First-principles data

SnV3N in Pm-3m was studied in r²SCAN, where its frequency of the lowest Γ-point optical mode (negative values denote imaginary frequencies) equals 171.3 cm-1.
CaBaF2 in R-3m (+1.6% [11-20] uniaxial strain, lateral dimensions fixed) was studied in GGA-PBEsol, where its frequency of the lowest Γ-point optical mode (negative values denote imaginary frequencies) equals 104.4 cm-1.